With HSE06, we obtain for Mn on Si's site in β-Si3N4 (P63/m) (charge +1, spin 1, about Cs symmetry, nucleus: Si with 4 N at 1.72 to 1.75 Å, 2.95 Å from the atom with the most spin, mean of 2 alike) (remark: the isotropic part lacks core polarization) a ²⁹Si HFC Axx (principal value of smallest magnitude) of -6.50 MHz, a ²⁹Si principal hyperfine coupling constant (intermediate in magnitude) of -6.65 MHz and a silicon-29 hyperfine interaction along the principal axis of strongest coupling of -9.80 MHz.
Calculations on the reaction Si-O + HF → Si-F + H-O of one molecule with one Si-O bond in porous organosilicate glass (SiCOH) with two methyl groups to three Si (modelled as Si27C18O45H54) (at one 1.62 Å bond picked for a low transition state, with the attacked Si bonded to 3 O and 1 C, and the leaving O to 2 Si at an angle of 136° to the bond) with PBE0-D3(BJ) on r2SCAN+rVV10 geometries (remark: barely checked against measurements; the glass is a bond-switching model; probably about 0.2 eV too low, to judge by coupled cluster on molecules; the highest of 2 saddles) yield a reaction barrier measured from the free molecule and the empty glass of 0.80 eV and an energy barrier relative to the most stable pre-reaction complex at the bond of 1.19 eV.
Calculations on Ta(NMe2)5 adsorbed on TiN(111), with a full layer of O in the places of the next N (coverage 0.68 per nm², intact) with vdW-DF2 (remark: not checked against measurements; partly dissociated, with a bond stretched by over 18%; an idealized termination; a bond of the surface opens) yield a binding energy to the surface (negative if bound) of -2.22 eV.
Calculations on the hcp Ru (10-11)[1-210] symmetrical tilt grain boundary containing C (1.52 solute atoms per nm²) with r²SCAN (remark: this method missed its lab check) yield an E_seg at the most stable site (reference: most stable site in bulk Ru, negative = bound) of -0.45 eV.
Calculations on migration of the fluorine interstitial in Ag (No. 225) with r²SCAN (remark: not checked against measurements) yield a migration barrier for 3D diffusion without ZPE correction of 0.31 eV and an Em (3D diffusion, with ZPE) of 0.31 eV.
With HSE06, we obtain for a carbon substitutional on oxygen adjacent to a nitrogen substitutional on oxygen in α-Al2O3 (No. 167) (charge +1, spin 1, about C1 symmetry, nucleus: O with 4 Al at 1.84 to 2.00 Å, 2.74 Å from the atom with the most spin) (remark: the ground state is unsure) a ¹⁷O HFC principal value Aii (lowest in magnitude) of -6.13 MHz, a ¹⁷O principal hyperfine coupling constant (middle by magnitude) of -6.24 MHz, a principal component of A(¹⁷O) with the largest absolute value of -15.0 MHz and a core-polarization contribution to the ¹⁷O isotropic hyperfine coupling constant of 2.10 MHz.
Calculations on orthorhombic CaHfO3 (No. 62) with DD-PBE0 on r2SCAN+rVV10 geometries yield a calculated VBM–CBM gap of 6.69 eV.
Calculations on the reaction Si2H6(g) + H* → SiH3* + SiH4(g) (exchange with a surface group; the molecule's Si atom gives one of its own H atoms to the leaving group, and takes the surface's) at a surface Si atom on H-covered Si0.5Ge0.5(001)-2×1, strained to the lattice of Si (−2.0%) (2.36 nm² cell) with RPBE//r2SCAN+rVV10 (remark: not checked against measurements; one random arrangement of the alloy) yield a ΔE‡ (from the adsorbed state) of 1.53 eV, an apparent activation energy (TS relative to the separated reactants) of 1.92 eV, a reverse reaction barrier relative to the adsorbed product state of 1.84 eV and an Ea,overall incl. desorption (largest energy increase from any state to a later one) of 1.92 eV.
With CCSD(T)//ωB97X-D3(BJ), we obtain for the unimolecular decomposition of HfF2(OH)2(g) to HfF(OH)2(g) and F(g) (remark: not checked against measurements) a dissociation energy at 0 K of 6.95 eV.
With ωB97M-V//PBE0-D3(BJ), we obtain for the gas-phase reaction WOF4(SMe2) → WOF4 + Me2S (remark: this method missed its lab check) a BDE at 298 K of 77.5 kJ mol⁻¹, a Gibbs free energy of reaction at 298 K and 1 bar of 31 kJ mol⁻¹, a Gibbs free energy of reaction at 500 K and 1 bar of -1 kJ mol⁻¹ and a Gibbs free energy of reaction at 700 K and 1 bar of -32 kJ mol⁻¹.
Calculations on atomic F adsorbed on α-cristobalite SiO2(101) with 4.9 Cl per nm² (coverage 0.61 per nm²) with r2SCAN+rVV10 (remark: at best metastable, as a reacted form is lower in r2SCAN+rVV10) yield a Bader charge on the adsorbate (net, positive for electron loss) of -0.36 e, an adsorption-induced vacuum level shift of 0.06 eV and an absolute net spin population of the adsorbate from Hirshfeld analysis of 0.61 μB.
Calculations on H diffusion in bulk fcc Al with r²SCAN (remark: this method missed its lab check) yield a substitutional H energy relative to the most stable H site there of 0.32 eV and a relative energy of interstitial H, referenced to the most stable H state there of 0.00 eV.
With PBEsol, we obtain for migration of the aluminum self-interstitial along the Σ3 (112) symmetric grain boundary ([1-10] tilt axis) in CsCl-type NiAl (remark: not checked against measurements; a path might leave an antisite behind; the defect's lowest form includes an antisite, and might come apart) a lowest-direction migration energy relative to bulk of 0.67 eV and a migration barrier in the easiest direction minus the bulk's, plus the segregation energy of -0.76 eV.
With r2SCAN+rVV10, we obtain for lone antimony atom on a free-standing one-layer 1H-WSe2 membrane with a top-side Se vacancy dimer (at the transition state for passing through) an out-of-plane position relative to the sheet center plane of -0.46 Å, an electrons lost by Sb according to Bader charge analysis of 0.23 e, a Hirshfeld magnetic moment of Sb of 0.03 μB, a total magnetization of 1 μB, a shortest Sb-Se distance of 2.45 Å and a shortest Sb-W distance of 2.55 Å.
Calculations on an O atom (bonded to 3 In and 1 Zn at 1.99 to 2.36 Å) in a-InZnO (In:Zn = 1:3) (defect-free, quenched sample 4) with r2SCAN with semicore states (remark: such values missed their lab check; a learned potential made the glass; the sign means little, as η is near 1) yield a ¹⁷O quadrupole coupling C_Q (eQV_zz/h) of -2.05 MHz.
Calculations on a Zn atom (bonded to 4 O; 3.68 Å from the defect) at interstitial H (charge -1; as H on metal; nearest metals Zn at 1.6 Å, Zn at 1.7 Å, Zn at 2.7 Å, Zn at 3.0 Å and Zn at 3.0 Å) in amorphous In-Ga-Zn oxide (In:Ga:Zn = 1:3:6) with HSE06 on r2SCAN geometries (remark: such values missed their lab check; a learned potential made the glass; usually not the lowest form at this charge) yield a ⁶⁷Zn C_Q of 21.6 MHz.